Computed values

[r2SCAN ΔSCF on r2SCAN+rVV10 geometries] amorphous InGaZnO4 bearing 6.9 OH groups per square nanometer, N atom (bonded to 2 C and Si, and to Zn of the surface) of intact adsorbed SiMe2(NMe2)2, adsorbate coverage of 0.86 per nm² (remark: not checked against measurements; one small patch, and a learned potential made the glass; the surface is metastable, as it has a lower form; a bond of the surface opens): N 1s core-level shift with respect to N bound to 2 C and Si in gaseous bis(dimethylamino)dimethylsilane = 0.38 eV, initial-state component of the N 1s chemical shift with respect to N with one Si and 2 C neighbours in bis(dimethylamino)dimethylsilane vapour = 1.73 eV, N 1s final-state shift referenced to N bonded to 2 C and Si in the free Me2Si(NMe2)2 molecule = -1.35 eV
[r2SCAN ΔSCF on r2SCAN+rVV10 geometries] Si(100)-(2×1):F with F–Si–Si–F dimers, N atom (bonded to 2 H and N; donating an H bond to F) of intact adsorbed N2H4, adsorbate coverage of 0.85 per nm² (remark: not checked against measurements): BE(N 1s) − BE(N 1s, N bonded to 2 H and N in N2H4 gas) = 0.44 eV, N 1s BE shift due to initial-state effects (ref. N bound to 2 H and N in N2H4 vapour) = 2.73 eV, N 1s BE shift due to final-state effects (ref. N bound to 2 H and N in N2H4 vapour) = -2.29 eV
[HSE06 ΔSCF on r2SCAN+rVV10 geometries] hydroxylated monoclinic HfO2(-111) surface (2.3 terminal OH/nm², 2.3 bridging OH/nm²), N atom (in C6H18N3Zr; bonded to 2 C and Zr) of the adsorbed product of the step O-H* + Zr(NMe2)4 → O-Zr(NMe2)3* + HNMe2, adsorbate coverage of 0.76 per nm² (remark: not checked against measurements; the product may have lower forms): N 1s binding energy shift with respect to N bound to 2 C and one Zr in gas-phase TDMAZr = -0.14 eV
[PBEsol ΔSCF on r2SCAN+rVV10 geometries] bare NiAl (110) substrate, N atom (bonded to N and O, and to Ni of the surface) of intact adsorbed N2O, adsorbate coverage of 1.08 per nm² (remark: not checked against measurements; at best metastable, as a reacted form is lower): core-level N 1s binding-energy shift (relative to N bonded to N and O in gaseous N2O, after adding the adsorbate-free surface's work function) = -7.88 eV
[r2SCAN ΔSCF] wurtzite GaN, substitutional Mg impurity at the Ga site (MgGa), charge -1, atom: N with 3 Ga at 1.91 Å and 1 Mg at 2.03 Å, 2.0 Å from the defect (remark: such values missed their lab check): N 1s XPS chemical shift relative to the defect-free host = -1.02 eV, initial-state N 1s binding-energy shift with respect to the pristine crystal = -1.15 eV, core-hole screening component of the nitrogen 1s XPS chemical shift vs. the defect-free crystal = 0.13 eV
[PBEsol ΔSCF on r2SCAN+rVV10 geometries] α-quartz SiO2(0001) surface at a geminal hydroxyl coverage of 9.7 nm⁻², N atom (in C12H31N4W; bonded to C and W; N-C 1.43 Å, N-W 1.76 Å) of reacted W(NtBu)2(NMe2)2 (turned into C12H31N4W (with H from the slab, on O)), adsorbate coverage of 0.70 per nm² (remark: not checked against measurements; other products may be lower): core-level N 1s binding-energy shift (relative to N bonded to C and W in gaseous W(NtBu)2(NMe2)2) = -0.05 eV
[HSE06 ΔSCF on r2SCAN geometries] β-Si3N4, substitutional Ge impurity at the Si site complexed with the H interstitial (Ge_Si–H_i), charge +1, atom: N with 1 H at 1.08 Å, 2 Si at 1.81 to 1.82 Å and 1 Ge at 1.92 Å, 1.1 Å from the defect (remark: such values missed their lab check): N 1s core-level shift relative to the same site in the perfect crystal = 2.20 eV, N 1s core-level binding energy shift relative to the average over N sites in the perfect crystal = 1.90 eV
[r2SCAN ΔSCF on HSE06 geometries] Si3N4 on polar-face GaN, N atom (bonded to 2 Si at 1.73 to 1.75 Å and 1 Ga at 1.94 Å; 3.1 Å from the defect's centre; 1.2 Å into the amorphous Si3N4 from the interface at the Ga face (0001) of GaN) at an N vacancy (charge -1; 1.4 Å into the GaN from the interface at the Ga face (0001) of GaN) in a stack (remark: atoms' shifts narrowly missed their lab check; one small model of the interface; includes this model's interface dipole): N 1s BE shift (reference: mean line position inside defect-free GaN) = -0.83 eV
[r2SCAN ΔSCF on r2SCAN+rVV10 geometries] CoSi2(111) without adsorbates, its outer trilayer consisting of one Co plane between two Si planes, N atom (bonded to 2 C and Si, and to Si of the surface; one of 2 alike) of intact adsorbed SiMe2(NMe2)2, adsorbate coverage of 0.91 per nm² (remark: not checked against measurements): N 1s core-level shift (CLS) referenced to N with 2 C and one Si as neighbors in the free SiMe2(NMe2)2 molecule, with the adsorbate-free substrate's work function added = 1.71 eV, initial-state part of the N 1s shift (relative to N bonded to 2 C and Si in gaseous SiMe2(NMe2)2, after adding the adsorbate-free surface's work function) = 4.26 eV, final-state (screening) part of the N 1s shift (relative to N bonded to 2 C and Si in gaseous SiMe2(NMe2)2, after adding the adsorbate-free surface's work function) = -2.55 eV
[HSE06 ΔSCF] SiO2 on polar-face GaN, N atom (bonded to 1 H at 1.01 Å and 3 Ga at 1.96 to 1.97 Å; bonded to the added H; 3.7 Å into the GaN from the interface at the Ga face (0001) of GaN) at interstitial H (charge +1; 4.7 Å into the GaN from the interface at the Ga face (0001) of GaN) in a stack (remark: atoms' shifts narrowly missed their lab check; one small model of the interface): N 1s BE shift (reference: mean line position inside defect-free GaN) = 1.20 eV
[HSE06 ΔSCF] SiO2/Si3N4, N atom (bonded to 4 Si at 1.76 to 1.98 Å; 1.9 Å from the defect's centre; 3.5 Å into the amorphous Si3N4 from the interface) at a Si dangling bond (backed by two N and one O) (charge +1; 1.9 Å into the amorphous Si3N4 from the interface) in a stack (remark: atoms' shifts narrowly missed their lab check; one small model of the interface): N 1s core-level shift relative to the same atom in the defect-free structure = 1.85 eV
[LAK ΔSCF on r2SCAN geometries] TiN(111)/orthorhombic Hf0.5Zr0.5O2/TiN(111) stack with 5.6 additional O atoms per nm², N atom (bonded to 4 Ti at 1.85 to 2.43 Å; 2.2 Å from the defect's centre; 0.4 Å into the electrode from the electrode's outer plane that the polarization points towards) at interstitial O (2.6 Å into the electrode from the electrode's outer plane that the polarization points towards) in a stack (remark: atoms' shifts narrowly missed their lab check; one small model of the interface; the oxide has a head-to-head domain wall): N 1s core-level shift relative to the same atom in the defect-free structure = -1.40 eV
[r2SCAN ΔSCF on HSE06+D3(BJ) geometries] h-BN on monolayer MoS2, N atom (bonded to 3 B at 1.44 Å; 1.8 Å into the h-BN from the interface) in a stack (remark: atoms' shifts narrowly missed their lab check; one small model of the interface): core-level N 1s binding-energy shift (relative to the mean line inside the h-BN) = -0.08 eV
[PBEsol ΔSCF on HSE06 geometries] Si3N4 on polar-face Al0.25Ga0.75N, N atom (bonded to 1 Si at 1.90 Å and 3 Ga at 1.97 to 2.12 Å; 5.1 Å from the defect's centre; 0.6 Å into the Al0.25Ga0.75N from the interface at the N face (000-1) of Al0.25Ga0.75N) at an N vacancy (charge +1; 1.4 Å into the amorphous Si3N4 from the interface at the N face (000-1) of Al0.25Ga0.75N) in a stack (remark: atoms' shifts narrowly missed their lab check; one small model of the interface; atoms move off their sites): N 1s core-level shift relative to the same atom in the defect-free structure = 1.58 eV, initial-state contribution to the N 1s core-level shift relative to the same atom without the defect = 1.66 eV, final-state (screening) contribution to the N 1s binding energy shift relative to the same atom in the defect-free structure = -0.08 eV
[r2SCAN ΔSCF on r2SCAN+rVV10 geometries] Ru(0001)-(1×1)-H with H in all fcc hollows, N atom (in C10H31N5Ta, which has no bond to the surface; bonded to 2 C and Ta; N-C 1.45 Å, N-Ta 1.99 Å; one of 3 alike) of reacted Ta(NMe2)5 (turned into C10H31N5Ta (with H from the slab, with no bond to the surface)), adsorbate coverage of 0.99 per nm² (remark: not checked against measurements; other products may be lower; the hole is probably overscreened in this small cell; a charge-transfer final state, so the main line may lie higher): N 1s photoemission binding-energy shift ΔEb from N bonded to 2 C and Ta in gas-phase PDMAT (averaged over the molecule's inequivalent atoms of this type), corrected by adding the surface's pre-adsorption work function = 2.21 eV, final-state (screening) part of the N 1s shift (relative to N bonded to 2 C and Ta in gaseous Ta(NMe2)5, the mean over its unlike such atoms, after adding the adsorbate-free surface's work function) = -1.08 eV
[RPBE ΔSCF on r2SCAN+rVV10 geometries] bare W(110) surface, N atom (in C8H23N4Zr; bonded to 2 C and Zr, and to W of the surface; one of 2 alike) of reacted Zr(NMe2)4 (split into C8H23N4Zr (on W) and H (on W)), adsorbate coverage of 0.88 per nm² (remark: not checked against measurements; other products may be lower): N 1s binding energy shift relative to N bonded to 2 C and Zr in gas-phase Zr(NMe2)4, with the work function of the adsorbate-free surface added = 0.56 eV
[r2SCAN ΔSCF on r2SCAN+rVV10 geometries] bare Ir(111) surface, N atom (bonded to H, and to 3 Ir of the surface) of intact adsorbed NH, adsorbate coverage of 0.98 per nm² (remark: not checked against measurements): XPS chemical shift of N 1s vs. N bonded to 3 H in NH3(g) (adsorbate-free surface work function added) = -1.92 eV, nitrogen 1s chemical shift (initial-state part, relative to nitrogen bonded to 3 H in NH3 vapour, after adding the work function of the surface without adsorbates) = 3.60 eV, core-hole relaxation component of the nitrogen 1s binding energy shift relative to N bonded to 3 H in an isolated NH3 molecule, vacuum-aligned by adding the work function of the adsorbate-free slab = -5.52 eV
[HSE06 ΔSCF on r2SCAN geometries] wurtzite AlN [P63mc], S on N's site next to a vacancy of Al, charge -2, atom: N with 3 Al at 1.78 to 1.80 Å, 2.1 Å from the defect (remark: such values missed their lab check): N 1s XPS chemical shift relative to the defect-free host = -2.69 eV
[r2SCAN ΔSCF on HSE06 geometries] Si3N4 on (001)-oriented Si, N atom (bonded to 3 Si at 1.71 to 1.84 Å; 2.4 Å from the defect's centre; 3.0 Å into the amorphous Si3N4 from the interface) at interstitial H (charge -1; 1.1 Å into the amorphous Si3N4 from the interface) in a stack (remark: atoms' shifts narrowly missed their lab check; one small model of the interface): N 1s binding energy shift relative to the average inside the defect-free amorphous Si3N4 = -1.23 eV
[r2SCAN ΔSCF] bixbyite In2O3, substitutional Ga impurity at the In site complexed with a substitutional N impurity at the O site (GaIn–NO), charge -1, on the In site with 6 O at 2.18 Å, atom: N with 1 Ga at 1.98 Å and 3 In at 2.11 to 2.17 Å, part of the defect (remark: such values missed their lab check): N 1s binding energy minus that of nitrogen substituting for oxygen in charge state -1 = 0.02 eV, initial-state term of ΔEB(N 1s) (reference: N on the O site, defect charge -1) = -0.01 eV, final-state screening term in ΔEB(N 1s) relative to N_O(q = -1) = 0.03 eV
[PBEsol ΔSCF on HSE06 geometries] Al2O3 film on the Al0.25Ga0.75N(0001) substrate, N atom (bonded to 1 Al at 1.87 Å and 3 Ga at 1.94 to 1.97 Å; 3.3 Å from the defect's centre; 6.1 Å into the Al0.25Ga0.75N from the interface at the N face (000-1) of Al0.25Ga0.75N) at an N vacancy (charge 0; spin moment 1 μB; 6.1 Å into the Al0.25Ga0.75N from the interface at the N face (000-1) of Al0.25Ga0.75N) in a stack (remark: atoms' shifts narrowly missed their lab check; one small model of the interface; the glass has partly ordered; the mean of any spin-split line): N 1s core-level shift relative to the same atom in the defect-free structure = -0.27 eV
[PBEsol ΔSCF on r2SCAN+rVV10 geometries] clean (0001)-oriented α-Al2O3 surface, N atom (bonded to 2 C and Si, and to Al of the surface; one of 2 alike) of intact adsorbed SiH(NMe2)3, adsorbate coverage of 0.73 per nm² (remark: not checked against measurements): N 1s binding energy shift with respect to N bound to 2 C and one Si in gaseous tris(dimethylamino)silane = 1.61 eV